Simulation summary

r2SCAN with HSE06 band edges run on polar orthorhombic HfO2 (space group Pca2_1, No. 29), carbon replacing oxygen, at the 4a Wyckoff position with 4 Hf + 3 O neighbours, average distance 2.33 Å (remark: such peaks were too low in GaN) finished: peak emission energy E_em for hole capture at charge -2 (if radiative) = 2.15 eV
r2SCAN with HSE06 band edges run on zinc-blende ZnSe, chromium replacing zinc (remark: such peaks were too low in GaN; this method missed its lab check on levels) finished: emission maximum assuming radiative electron capture by a center of charge +1 = 1.31 eV
r2SCAN with HSE06 band edges run on beta-Si3N4 (space group P63/m), Mn on Si's site (remark: such peaks were too low in GaN; this method missed its lab check on levels) finished: peak emission energy E_em for hole capture at charge -2 (if radiative) = 2.56 eV
r2SCAN with HSE06 band edges run on wurtzite GaN (space group P63mc), Cu on Ga's site (remark: such peaks were too low in GaN; this method missed its lab check on levels) finished: emission maximum assuming radiative electron capture by a center of charge 0 = 1.34 eV
r2SCAN+rVV10 with HSE06 band edges run on 3R-MoS2 (space group R3m, No. 160), germanium replacing sulfur, substitutional site 3a, coordination number 3 with Mo ligands, mean bond length at the site 2.40 Å (remark: such peaks were too low in GaN) finished: peak emission energy E_em for hole capture at charge -2 (if radiative) = 0.82 eV
r2SCAN with HSE06 band edges + a polaron self-interaction correction run on ferroelectric LiTaO3 (space group R3c), Zn on Ta's site (remark: such peaks were too low in GaN) finished: emission maximum assuming radiative electron capture by a center of charge -2 = 2.32 eV
r2SCAN+rVV10 with HSE06 band edges run on h-BN (space group P6_3/mmc, No. 194), arsenic in an interstitial position (remark: a lower state may be missing; such peaks were too low in GaN) finished: peak emission energy E_em for hole capture at charge -1 (if radiative) = 2.56 eV
r2SCAN with HSE06 band edges run on wurtzite AlN, cerium replacing aluminum (remark: such peaks were too low in GaN; not checked against measurements) finished: peak emission energy E_em for hole capture at charge 0 (if radiative) = 2.37 eV
r2SCAN with HSE06 band edges run on YAG (Y3Al5O12) (space group Ia-3d), N on O's site (remark: such peaks were too low in GaN; this method missed its lab check on levels) finished: emission maximum assuming radiative electron capture by a center of charge 0 = 2.15 eV
r2SCAN with HSE06 band edges run on ZrO2 (space group Pca21), Pb on Zr's site (remark: such peaks were too low in GaN) finished: peak emission energy E_em for hole capture at charge -2 (if radiative) = 2.00 eV